DFT results

Zr6SnSi in Pm-3
functional: r²SCAN
formation energy: -0.36 eV/atom

tetragonal EuO4Ta in I4_1/a
functional: r²SCAN
remark: the magnetic order is undecided
largest atomic moment: 5.96 μB
magnetisation: 0.00 T
lead of parallel spins over the best other order: -0.3 meV per magnetic atom

tetragonal N3ReW2 in P4/mmm
functional: r²SCAN
computed band gap: 0.00 eV

tetragonal Br2Cs2I2Mg in I4/mmm, temperature: 300
functional: Boltzmann equation in PET-MAD, on a structure that the potential relaxed and DFT didn't
mean lattice thermal conductivity at 300 K by the Boltzmann equation in a learned potential: 0.69 W/(m K)
lattice thermal conductivity in its best direction at 300 K by the Boltzmann equation in a learned potential: 0.85 W/(m K)
lattice thermal conductivity in its worst direction at 300 K by the Boltzmann equation in a learned potential: 0.37 W/(m K)
ratio of the best direction's lattice thermal conductivity to the worst's at 300 K by the Boltzmann equation in a learned potential: 2.30
mean lattice thermal conductivity with one isotope of each element at 300 K by the Boltzmann equation in a learned potential: 0.69 W/(m K)
mean width of the phonons, as a share of their frequency, at 300 K by the Boltzmann equation in a learned potential: 8.0 %

monoclinic Bi3InSe8Sn2 in C2/m
functional: r²SCAN+rVV10
density: 6.76 g/cm³
energy above competing phases: 8 meV/atom
cohesive energy: 3.26 eV/atom
measured: density = 6.954 g/cm³ (monoclinic, calculated from X-ray cell)

tetragonal Fe2LuSi2 in I4/mmm, no spin
functional: r²SCAN
density: 8.01 g/cm³
cohesive energy: 5.07 eV/atom
states at Fermi level: 0.74 per eV per atom

RhPb in P63/mmc
functional: r²SCAN
net magnetic moment: 0.00 μB/atom

hexagonal AuLaSn in P-62m, no spin
functional: r²SCAN
bulk modulus: 67 GPa

Sr2MnTeO6 in Fm-3m
functional: r²SCAN
density: 5.81 g/cm³
energy above competing phases: 54 meV/atom
cohesive energy: 4.93 eV/atom

trigonal LaO3Y in P3m1
functional: derived from the RPA on formation and cohesion (on PBEsol's orbitals)
formation energy per O atom by the RPA: -6.08 eV

hexagonal AlCu3Pa2 in P6_3/mmc
functional: r²SCAN
volume: 17.0 Å³/atom

Pt4Sb2Te2Cl in P2/m
functional: r²SCAN
net magnetic moment: 0.00 μB/atom

Ag2B3AsS8 in P-4
functional: HSE
computed band gap: 1.63 eV

orthorhombic La2S2Se in Pnma
functional: HSE
formation energy: -2.38 eV/atom

trigonal MnS3Tl4 in P3m1
functional: r²SCAN
largest atomic moment: 4.10 μB
magnetisation: 0.00 T
lead of parallel spins over the best other order: -210 meV per magnetic atom

LiCoNiGe in F-43m
functional: r²SCAN
net magnetic moment: 0.00 μB/atom